First-principles data

| compound | symmetry | system | theory | remark | result |
|---|---|---|---|---|---|
| OH-terminated α-Al2O3(0001) with a bridging-OH coverage of 15.3 per nm² | - | reaction O-H* + [Cu(iPr-amd)]2 → O-Cu2(iPr-amd)* + HiPr-amd (first ligand exchange; iPr-amd = N,N'-diisopropylacetamidinato), 1.37 nm² cell | rev-vdW-DF2//r2SCAN+rVV10 | r2SCAN+rVV10 missed its lab check on barriers | activation barrier from the adsorbed state 1.56 eV; relative energy of the transition state (zero = separated reactants) 0.14 eV; reverse activation energy from the adsorbed products 0.36 eV; overall energy barrier including desorption (largest rise from any state to a later one) 1.56 eV |
| amorphous InGaZnO_x (In/Ga/Zn molar ratio 2/3/1) | - | O atom (bonded to 2 Ga and 1 Zn at 1.81 to 1.93 Å), defect-free, quenched sample 7 | HSE06 on r2SCAN geometries | such values missed their lab check; a learned potential made the glass | NQCC C_Q for ¹⁷O 4.77 MHz |
| trinickel silicide | Pm-3m | interstitial iodine atom, another low site, I takes a site of Si and pushes that atom out, I next to 11 Ni, one Si atom moved from its own site to a site of Ni, host Ni displaced off the lattice sites, 0.20 Å from the nearest ideal Si site | DFT-r2SCAN | not checked against measurements; the lowest interstitial has a host atom off its site, which may take a high barrier to reach; the whole cell distorts with the interstitial, so it may depend much on the cell's size; the small cell strains the interstitial, raising its energy | energy relative to the lowest-energy r2SCAN site, with I beside 12 Ni neighbors and host Ni/Si displaced from lattice sites, ZPE excluded 0.07 eV |
| amorphous In-Ga oxide (In:Ga = 1:2) | - | O atom (bonded to 1 In and 2 Ga; 2.32 Å from the defect) at interstitial H (charge -1; as a hydroxyl; nearest metals Ga at 2.5 Å, Ga at 2.6 Å, In at 2.9 Å, In at 3.1 Å and Ga at 3.3 Å) | DFT-r2SCAN | not checked against measurements; a learned potential made the glass; it may ionize in a larger cell; metals trap two of the electrons, and in HSE06 such forms are almost never as stable as charge +1; without the cell's charged background, about 0.2 eV higher per unit of positive charge; with the core hole its sign may differ | O 1s binding energy shift in the initial-state approximation, relative to the O mean in the pristine film -0.07 eV; initial-state chemical shift of the O 1s XPS binding energy from the same atom's defect-free value 0.17 eV |